{"formula": "methylated a-SiO2 (SiOCH model) with 2.8 Si-CH3 and 1.4 OH per nm²", "case": "Si3H8 adsorbed, cell footprint 1.45 nm²", "xc": "r2SCAN+rVV10", "remark": "not checked against measurements; one patch of a glass that a learned potential made; the slab may have a lower form", "molecular adsorption energy (negative if bound) [eV]": -0.48}
{"formula": "low-density amorphous structure of InGaZnO4 at 4.75 grams per cubic centimetre", "case": "Ga atom (bonded to 4 O at 1.82 to 1.88 Å) (the 3rd highest in coupling of 3 such), undefected host, quenched structure no. 2", "xc": "LAK on r2SCAN geometries", "remark": "such values missed their lab check; a learned potential made the glass", "quadrupole coupling C_Q of ⁷¹Ga [MHz]": -9.0}
{"formula": "gas-phase dissociation AlH2(OiPr) → AlH2 + OiPr", "xc": "B2GP-PLYP-D3(BJ)//ωB97X-D3(BJ)", "remark": "not checked against measurements", "bond dissociation energy at 0 K [eV]": 5.05}
{"formula": "clean c-TaN(100) with a distorted structure", "case": "O atom (bonded to H and O; donating an H bond to N) of intact adsorbed H2O2, surface coverage 0.65 nm⁻²", "xc": "r2SCAN+rVV10", "remark": "the thin slab distorts; the surface is metastable, as it has a lower form; at best metastable, as a reacted form is lower", "bond length O-H [Å]": 1.01, "bond length O-O [Å]": 1.46, "hydrogen-bond length from H to its acceptor (donated to N) [Å]": 1.76, "height above the adsorbate-free surface's top heavy atom [Å]": 2.5}
{"formula": "clean (110) surface of tungsten", "case": "reaction C4H7O* + H2 → butanal + H* at a full inhibitor layer of butanal (bound by butanal → C4H7O* + ½ H2; 4.0 per nm²), cell footprint 1.48 nm²", "xc": "rev-vdW-DF2//r2SCAN+rVV10", "remark": "r2SCAN+rVV10 missed its lab check on layers' densities and losses; a lower path may exist; the saddle may be that of another motion", "activation barrier (from the adsorbed state) [eV]": 1.14, "transition-state energy (relative to the separated reactants) [eV]": 1.09}
{"formula": "am-In2O3", "case": "O atom (bonded to 3 In; 3.15 Å from the defect) at an O vacancy (charge +2; the missing O was bonded to 3 In; nearest metals In at 2.2 Å, In at 2.4 Å, In at 2.6 Å, In at 3.2 Å and In at 3.6 Å)", "xc": "r2SCAN meta-GGA", "remark": "not checked against measurements; a learned potential made the glass; without the cell's charged background, about 0.2 eV higher per unit of positive charge; with the core hole its sign may differ", "initial-state O 1s binding-energy shift (relative to its element's mean in the defect-free film) [eV]": 0.04, "initial-state O 1s binding-energy shift (relative to the same atom without the defect) [eV]": 0.00}
{"formula": "gas-phase dissociation Ti(OtBu)⁻ → Ti + OtBu⁻", "xc": "ωB97M-V//ωB97X-D3(BJ)", "remark": "not checked against measurements; a ground state's spin is unsure", "dissociation energy at 0 K [eV]": 2.94}
{"formula": "gaseous SeCl(NEtMe)", "case": "name: chloro(ethylmethylamido)selenium", "xc": "CCSD(T)//ωB97X-D3(BJ)", "remark": "not checked against measurements", "vertical ionization energy [eV]": 8.68, "adiabatic electron affinity (the anion is in loosely held pieces) [eV]": 1.67, "anion vertical detachment energy (the anion is in loosely held pieces) [eV]": 4.19}